* SiH adsorbed on Ru(0001) precovered with 11.8 F per nm², 1.02 nm² cell: rev-vdW-DF2 (remark: this method missed its lab check on clean surfaces; an adsorbed state may be short-lived) formation energy relative to SiH4(g) and H2(g) -0.45 eV, ΔE_ads relative to the clean surface (positive = weaker adsorption) 1.19 eV
* N(CH3)2 adsorbed on Si-terminated Mo5Si3(110): rev-vdW-DF2 (remark: this method missed its lab check) formation energy taking CH4(g), NH3(g) and H2(g) as reference states 0.56 eV
* O vacancy near the interface of an amorphous HfO2 layer on a WSe2 monolayer, site with bonds to 3 Hf in the amorphous HfO2 layer, 2.0 Å from interface 2, E_F at the top of the monolayer WSe2 valence band, with respect to O2 molecules: HSE06+D3(BJ) (remark: one site in one model; a lower structure may be missing; not checked against measurements) E_f (q = +2) 2.70 eV
* Ir(CH2CHCH2)2(CH2CHCH) on Ir(211): rev-vdW-DF2 (remark: this method missed its lab check; some starts fell apart, so it may be short-lived) formation energy, ΔE_form, using solid Ir, CH4 gas and H2 gas as references 5.20 eV
* nitrogen substituting for oxygen in amorphous indium zinc oxide with In:Zn = 1:5, former O site (4 × Zn, originally 1.94, 1.96, 1.96, 2.03 Å), E_F at CB edge, vs. 1/2 N2 and 1/2 O2: HISS (remark: a learned potential made the glass; not checked against measurements, and a related check on crystals missed; a single hole may be bound too weakly; one site in one model) E_f (q = 0) 5.15 eV
* Cl on O's site in amorphous InGaZnO4, at an O site originally bonded to Ga at 1.93 Å, Zn at 1.95 Å, Ga at 1.97 Å, Fermi level at the conduction band minimum, against ½Cl2 and ½O2: HSE06 (remark: a learned potential made the glass; not checked against measurements; one site in one model; includes a lasting rearrangement of the glass) E_f (q = -1) 2.86 eV
* chlorine substituting for oxygen in amorphous indium gallium zinc oxide (In:Ga:Zn = 5:1:3), E_F = E_CBM, chemical potentials from ½Cl2 and ½O2, O site with Zn–O bonds of 1.99 and 2.12 Å and In–O bonds of 2.08 and 2.19 Å before substitution: r2SCAN (remark: a learned potential made the glass; not checked against measurements; one site in one model; may include the glass's own relaxation) E_f (q = +1) 0.94 eV
* two H sitting in one O vacancy of amorphous In-Ga oxide having In:Ga = 1:2, averaged across sites, E_F at the CBM, relative to half the O2 and half the H2 energies: HSE06 (remark: a learned potential made the glass; not checked against measurements) E_f (q = +2) 3.11 eV, E_f (q = 0) 3.89 eV
* NH2NH adsorbed on Mo(110) precovered with 10.7 F per nm², 1.12 nm² cell: r²SCAN+rVV10//rev-vdW-DF2 (remark: the same calculation in rev-vdW-DF2 missed its lab check on clean surfaces; the layer has a lower arrangement that the search missed) formation energy relative to NH3(g) and H2(g) -0.33 eV, ΔE_ads relative to the clean surface (positive = weaker adsorption) 0.02 eV
* CH3C(CH)CH on W(110): rev-vdW-DF2 (remark: this method missed its lab check) formation energy relative to CH4(g) and H2(g) 1.86 eV
* AlCl3F adsorbed on Al-terminated γ-TiAl(110): optB88-vdW//rev-vdW-DF2 (remark: the same calculation in rev-vdW-DF2 missed its lab check) energy of formation from Al(s), HCl(g), HF(g) and H2(g) -6.89 eV
* an interstitial O2 molecule in amorphous In-Ga-Zn oxide (In:Ga:Zn = 10:1:1), at a site beside a void where it rests at charge 0 as a triplet O2 molecule, with O bonded to Zn at 2.49 Å, and O bonded to no metal, Fermi level at the conduction band minimum, against O2 gas: r2SCAN (remark: a learned potential made the glass; not checked against measurements, and a related check on crystals missed; without dispersion; one site in one model) E_f (q = 0) 0.60 eV
* CH2CHC* on Co/Si-terminated CoSi(100): optB88-vdW//rev-vdW-DF2 (remark: the same calculation in rev-vdW-DF2 missed its lab check) formation energy relative to CH4(g) and H2(g) 3.22 eV
* CHCC adsorbed on the Si-terminated (112) surface of tetragonal MoSi2: r²SCAN+rVV10//rev-vdW-DF2 (remark: the same calculation in rev-vdW-DF2 missed its lab check) formation energy relative to CH4(g) and H2(g) 4.44 eV
* one H2O molecule incorporated in a-In2O3 (intact or as two OH groups), at a site beside a void where it rests at charge 0 as two hydroxyls, with O bonded to In at 2.19 Å, In at 2.20 Å, In at 2.62 Å, and O bonded to In at 2.21 Å, In at 2.23 Å, Fermi level at the conduction band minimum, against water vapour: r2SCAN (remark: a learned potential made the glass; not checked against measurements, and a related check on crystals missed; without dispersion; one site in one model) E_f (q = 0) -1.35 eV
* near-interface V_O in a HfO2/SiO2/Si(001) heterostructure, 2.6 Å into the amorphous SiO2 from interface 4, the lower (001) face of Si against SiO2, at a site bonded to 2 Si, Fermi level at the VBM of Si, against O2 molecules: HSE06 (remark: one site in one model; not converged with the cell's size; not checked against measurements) E_f (q = +2) 7.07 eV, E_f (q = +1) 6.52 eV